Simulation summary

HSE06 run on (110) orthorhombic CaZnO2 surface [No. 33], outermost layer O, subsurface Zn, O and Ca, from the bulk band edges finished: electron affinity (EA) = 1.94 eV
r2SCAN run on Gd2Ni2In [Cmmm], (010) surface, ending in half a plane of In over Gd finished: outward relaxation of surface In atoms relative to the slab center = -0.14 Å